DFT results

We ran PBEsol on As substituting for P (next to 2 Al, 1 Ga and 1 P) in GaAlP2 in C2/m (1 in 16) and found that its ΔE_sub is 0.3 eV. When selenium substituting for bromine (Se_Br) in Cs2VBr6 in Fm-3m (1 in 24) is calculated with PBEsol, the density of states N(E) averaged over approximately E_F ± 0.4 eV is 0.414 states/eV per atom, the spin polarisation near the Fermi level is 82.94 %, the total spin magnetic moment of the cell is 3 μ_B and the maximum local spin moment is 1.043 μ_B. We ran PBEsol on tungsten substituting for molybdenum (W_Mo) in Mo4GaS8 in F-43m (6.25% W) and found that its density of states N(E) averaged over approximately E_F ± 0.4 eV is 0.523 states/eV per atom. When BeH2 in I-42d is calculated with HSE06, the calculated bandgap is 5.9 eV. We ran HISS on Ni6AgCu in P-1 and found that its calculated bandgap is 0.0 eV. When Fe3Co6Ni2Pd4 in Cm is calculated with r2SCAN, the density of states N(E) averaged over approximately E_F ± 0.4 eV is 0.944 states/eV per atom, the spin polarisation near the Fermi level is -72.53 % and the maximum local spin moment is 2.996 μ_B. We ran r²SCAN+SOC on palladium substituting for iridium (Pd_Ir) (6-fold site) in Ir3Ni5Si8 in Cm (1 in 6) (remark: doubtful: it includes the strain energy of another functional's geometry) and found that its ΔE_sub is 0.7 eV. We ran PBEsol on SrSbS2I in P21/m and found that its V/N is 32 A^3/atom. When RbBS2 in R-3c is calculated with PET-OMAD-S (machine-learned potential), the E_form is -0.9 eV per atom. When a neutral gallium vacancy defect (v_Ga) (site 2 of 2) in ordered In0.2Ga0.8N in Imm2 (30-atom cell, from the pure elements) is calculated with r2SCAN, the E_form is 7.4 eV. When K2CeCuAgS4 in Cm is calculated with r2SCAN, the E_form is -1.3 eV per atom. We ran r2SCAN on Ag substituting for Ge (site 3 of 3) in CaGe2O5 in P-1 (1 in 8) and found that its ΔE_sub is 7.9 eV.